| Formula | Symmetry | Theory | Largest atomic magnetic moment [μ_B] | Magnetization [T] | Magnitude of the spin polarization at the Fermi level [%] | Ferromagnetic stabilization energy relative to the lowest competing magnetic order [meV per magnetic atom] |
|---|---|---|---|---|---|---|
| Sc2Mn3Al | C2 | r²SCAN | 3.62 | 0.00 | 0.00 | -103 |